Calculated properties

[HSE] LaY5Al4 (P4/mmm, No. 123), neutral Y vacancy (site 3 of 3), 40-atom cell, from the pure elements (remark: doubtful: it includes the strain energy of another functional's geometry): defect formation energy = 1.7 eV